{"compound": "antifluorite Rh2P", "method": "r2SCAN", "imaginary dielectric function ε2 (interband only) at 0.5 eV": 18, "imaginary dielectric function ε2 (interband only) at 0.75 eV": 11, "imaginary dielectric function ε2 (interband only) at 1 eV": 12, "imaginary dielectric function ε2 (interband only) at 1.25 eV": 14, "imaginary dielectric function ε2 (interband only) at 1.5 eV": 14, "imaginary dielectric function ε2 (interband only) at 2 eV": 15}
{"compound": "SbAs", "space_group": "#12", "method": "r²SCAN+rVV10", "solar absorptance αs (opaque) [%]": 51, "light transmittance τv of a 10 nm layer [%]": 16, "hyperbolic window width [eV]": 0.00, "⟨ε2^inter⟩ (800–2500 nm)": 9.3}
{"compound": "Au2ZnBi", "space_group": "#11", "method": "r2SCAN", "E_f [eV per atom]": -0.1}
{"compound": "Y3NiSn3", "space_group": "#12", "method": "r2SCAN", "electronic density of states at the Fermi level N(EF) [per eV per atom]": 0.50}
{"compound": "Ba2Sr6RhAu", "space_group": "#225", "method": "r2SCAN", "average Bader volume of Ba [Å^3]": 59.0, "average Bader volume of Sr [Å^3]": 34.2, "average Bader volume of Rh [Å^3]": 65.4, "average Bader volume of Au [Å^3]": 61.4}
{"compound": "CeHCl5", "space_group": "C2/c", "method": "r²SCAN+rVV10", "hole effective mass at 12° from the a axis [m_e]": 2.9, "hole effective mass along [010] [m_e]": 10, "valence-band hole effective mass at an angle of 12° to the reciprocal axis c* [m_e]": 17}
{"compound": "CaGa4Al", "space_group": "P6/mmm", "method": "r2SCAN", "wavelength of the reflectance dip [nm]": 720, "reflectivity at the dip wavelength [%]": 71}
{"compound": "RbGeIO6", "space_group": "#149", "method": "r2SCAN", "n(Rb 4p) per atom summed over filled states": 6.0, "occupied Rb 4p band center relative to the valence band maximum [eV]": -7.43, "n(Ge 4s) per atom summed over filled states": 0.6, "occupied Ge 4s band center relative to the valence band maximum [eV]": -7.28, "n(Ge 4p) per atom summed over filled states": 1.0, "occupied Ge 4p band center relative to the valence band maximum [eV]": -4.11}
{"compound": "PtTe2S6", "space_group": "C2/m", "method": "r²SCAN+rVV10", "bulk modulus B0 [GPa]": 27}
{"compound": "EuCu2Ga3", "space_group": "P6/mmm", "method": "r2SCAN", "imaginary dielectric function ε2 (interband only) at 0.5 eV": 119, "imaginary dielectric function ε2 (interband only) at 0.75 eV": 43, "imaginary dielectric function ε2 (interband only) at 1 eV": 25, "imaginary dielectric function ε2 (interband only) at 1.25 eV": 25, "imaginary dielectric function ε2 (interband only) at 1.5 eV": 30, "imaginary dielectric function ε2 (interband only) at 2 eV": 25}
{"compound": "VSn2", "space_group": "#70", "method": "r2SCAN", "CIELAB lightness L*": 79, "colour parameter a*": 0.00, "color parameter b*": -1, "chroma in the CIE L*a*b* colour space": 1}
{"compound": "Zr5FeSn3", "space_group": "#193", "method": "r2SCAN", "magnetic moment [μB per atom]": 0.1}